Calculated properties

Formula  Symmetry  Theory  Result
Mn2O6Si  P4_2/mnm, tetragonal  r2SCAN+U  magnetization M 0.00 μ_B/atom
Cr2O12Si5  P1, triclinic  r2SCAN+U  mean atomic volume 13.9 Å3/atom